First-principles data

* c-elemental silicon, Cdᵢ center, net spin moment: 1 μB for charge +1, 0 μB for charge 0, metastable defect configuration for charge +1: HSE06 + one-dimensional multiphonon theory (remark: one charge is never the lowest (negative U); one vibration describes it poorly; such values missed their lab check badly, and real capture can be far faster) hole-capture cross section of the 0 charge state at 300 K, direct multiphonon process 1.7e-17 cm², hole-capture cross section of the 0 charge state at 150 K, direct multiphonon process 5e-20 cm², hole-capture cross section of the 0 charge state at 450 K, direct multiphonon process 9.9e-17 cm², direct multiphonon hole capture coefficient at 300 K for the defect in charge state 0 2.6e-10 cm³/s, E_a(σ_p) near 300 K, q = 0 before capture 0.14 eV